Calculated properties

At the PBEsol level, hexagonal AlGaIn2O6 (space group P-6m2, #187) (uniaxial [0001] strain of +0.75%) shows a lowest ω_opt(Γ) (< 0 if imaginary) of 86.39 1/cm, an average high-frequency dielectric constant of 4.243, an orientationally averaged refractive index in the long-wavelength limit of 2.060 and an optical birefringence (extraordinary minus ordinary) of -0.019.